DFT results

Q: What does WC give for a tetragonal Ge1 Li2 Pb1 Se4(100) slab (space group #121) (film thickness 10.3 Å)?
A: The CBM depth below vacuum is 4.08 eV.

Task: estimate the DFT (PBEsol) result for a Ge dopant on a Si site (next to 3 Ni and 6 Ti) in hexagonal Ni1 Si1 Ti1 (space group #189) (on 1 of 9 sublattice sites).
Answer: substitutional energy 0.43 eV

Q: What does HISS give for CuInBrI3 (space group P1)?
A: The calculated width of the largest electronic gap close to E_F is 3.047 eV and the calculated electronic gap between occupied and empty levels is 3.047 eV.

Task: estimate the DD-r2SCANH result for monoclinic Ca1 Rb2 Se4 Th1 (space group #10).
Answer: calculated width of the largest electronic gap close to E_F 3.592 eV and calculated electronic gap between occupied and empty levels 3.592 eV

Task: estimate the DFT (PBEsol) result for a tetragonal Ag1 Au4 Nb1(110) slab (space group #123) (film thickness 8.1 Å).
Answer: E_vac − E_F 4.79 eV

Q: What does DFT-LDA give for a neutral Ti antisite on the Si site (site 8 of 8) in monoclinic Ni1 Si8 Ti5 Zr2 (space group #6) (supercell size: 32 atoms, reference: pure elements) (remark: doubtful: it includes the strain energy of another functional's geometry)?
A: The formation enthalpy is 2.45 eV.

Task: estimate the HSE06 hybrid DFT result for an orthorhombic Al2 Hf1 Ir1(010) slab (space group #63) (film thickness 14.3 Å).
Answer: calculated bandgap 0.00 eV

Q: What does PBEsol+DMFT give for rhombohedral Ag1 Rh2 Sn4 (space group #166)?
A: The largest long-lived d-shell local moment in the paramagnetic state is 0.012 μ_B, the largest unscreened (instantaneous) d-shell local moment is 1.109 μ_B and the quasiparticle mass renormalisation is 1.034.

Q: What does HSE12s give for a tetragonal Al2 La1 Pd1 Pt1(100) slab (space group #129) (film thickness 8.7 Å) (remark: doubtful: it includes the strain energy of another functional's geometry)?
A: The specific surface energy is 1.29 J m⁻².

Task: estimate the mBEEF result for a tetragonal Al3 La1 Sc2(110) slab (space group #123) (film thickness 4.9 Å) (remark: doubtful: it includes the strain energy of another functional's geometry).
Answer: specific surface energy 1.02 J m⁻²

Task: estimate the SevenNet-l3i5 (machine-learned potential) result for tetragonal C1 Cr1 N1 Ti1 (space group #99).
Answer: C44 95.59 GPa, polycrystalline Poisson's ratio ν (Hill average) 0.272, longitudinal wave speed c_L in a polycrystal 8.075 km s⁻¹, polycrystalline shear wave velocity 4.517 km s⁻¹ and θ_D^el 708.7 K

Q: What does r2SCAN meta-GGA give for monoclinic Cu2 Ir1 Ni2 Ru1 (space group #12) (remark: doubtful: it includes the strain energy of another functional's geometry)?
A: The E_f is 0.11 eV/atom.

Task: estimate the HISS result for a trigonal Ni7 Ti5(10-10) slab (space group #164) (film thickness 8.2 Å).
Answer: calculated bandgap 0.00 eV

Q: What does r2SCAN meta-GGA give for an orthorhombic As2 Nb1 Rh1(001) slab (space group #62) (film thickness 12.7 Å)?
A: The mean NN distance is 2.511 Å, the slab thickness between the outermost nuclei is 12.10 Å and the minimum distance between any two atoms is 2.441 Å.

Q: What does revTPSS give for orthorhombic Ru2 Si1 (space group #62)?
A: The DOS within ~0.4 eV of E_F is 0.770 states/eV per atom.

Task: estimate the DFT (PBEsol) result for a neutral Co antisite on the Zr site in monoclinic Co1 Sc1 Si2 Zr1 (space group #12) (supercell of 30 atoms).
Answer: DOS within ~0.4 eV of E_F 0.667 states/eV per atom, spin polarization near the Fermi level -2.69 %, M_tot per cell 0.628 μ_B and largest atomic spin magnetic moment 0.746 μ_B

Task: estimate the HSE06 hybrid DFT result for orthorhombic Cu1 P1 Se1 (space group #62) (remark: doubtful: it includes the strain energy of another functional's geometry).
Answer: E_f -0.20 eV/atom

Q: What does HSE06 hybrid DFT give for YLuS3 (space group Cmcm)?
A: The strong-absorption onset (α = 10 μm⁻¹) is 3.275 eV, the reflectivity at 589 nm is 21.44 %, the n(589 nm) is 2.724, the optical extinction coefficient at a wavelength of 589 nm is 0.002, the n(193 nm) is 2.380 and the optical extinction coefficient at a wavelength of 193 nm is 1.987.

Task: estimate the r2SCAN meta-GGA result for a cubic Al1 Cu1 Ir1 Ni1(110) slab (space group #216) (film thickness 6.2 Å).
Answer: DOS within ~0.2 eV of E_F 0.884 states/eV per atom

Q: What does DFT (PBEsol) give for a neutral vacant Sb site in hexagonal La1 Pt1 Sb1 (space group #186) (supercell size: 24 atoms, reference: pure elements)?
A: The formation enthalpy is 3.41 eV.

Task: estimate the r2SCAN meta-GGA result for a neutral Nb vacancy (site 2 of 7) in Nb13W3 (space group Amm2) (32-atom cell).
Answer: DOS within ~0.4 eV of E_F 1.074 states/eV per atom

Q: What does optB86b-vdW give for tetragonal Al1 Ca1 Cu1 (space group #139)?
A: The DOS within ~0.2 eV of E_F is 0.364 states/eV per atom.

Q: What does PET-OMat-S (machine-learned potential) give for FeCoSi (space group P-62m)?
A: The Voigt–Reuss–Hill shear modulus is 95.84 GPa, the Young's modulus (Voigt–Reuss–Hill average) is 243.7 GPa, the C11 is 294.5 GPa, the C12 is 113.5 GPa, the C13 is 127.8 GPa and the C33 is 272.6 GPa.

Task: estimate the SevenNet-l3i5 (machine-learned potential) result for TaNbGe (space group Pnma).
Answer: volume 17.4 A^3/atom

Q: What does r2SCAN meta-GGA give for a Ti dopant on a Sc site (12-fold site) in orthorhombic Rh1 Sc3 (space group #62) (on 1 of 24 sublattice sites)?
A: The unit-cell parameter a is 6.575 Å, the b lattice parameter is 8.456 Å, the c is 6.077 Å, the average distance from the dopant site to its 2 nearest neighbors is 2.495 Å and the relative change in mean atomic volume is -1.022 %.

Q: What does WC give for the (001) surface of AlP (space group P42/mnm) (3.9 Å film)?
A: The CBM depth below vacuum is 3.65 eV.

Task: estimate the HSE06 hybrid DFT result for tetragonal Hf1 Zn3 Zr2 (space group #123) (remark: doubtful: it includes the strain energy of another functional's geometry).
Answer: E_f -0.26 eV/atom

Q: What does vdW-DF2 give for a neutral As vacancy (site 3 of 4) in In2GaAs2Sb (space group Pmm2) (24-atom cell, from the pure elements) (remark: doubtful: it includes the strain energy of another functional's geometry)?
A: The formation enthalpy is 0.88 eV.

Task: estimate the r2SCAN meta-GGA result for a neutral vacant B site in rhombohedral B2 Co1 Ga1 O6 (space group #148) (supercell size: 40 atoms, reference: pure elements) (remark: doubtful: the run may have ended in a false, metastable or unconverged electronic or spin state).
Answer: formation enthalpy 9.88 eV

Q: What does MS0 give for Cr4AgZnTe4Se4 (space group Imm2) (remark: doubtful: it includes the strain energy of another functional's geometry)?
A: The formation energy referenced to the F-43m phases of Cr4AgZnTe8 and Cr4AgZnSe8 is 21.56 meV atom⁻¹.

Task: estimate the HISS result for an orthorhombic Ge2 Hf1 O8 Sn1(100) slab (space group #44) (film thickness 9.8 Å).
Answer: CBM depth below vacuum 5.25 eV

Task: estimate the optB88-vdW result for monoclinic Al1 F5 In2 (space group #15).
Answer: calculated width of the largest electronic gap close to E_F 2.493 eV and calculated electronic gap between occupied and empty levels 2.493 eV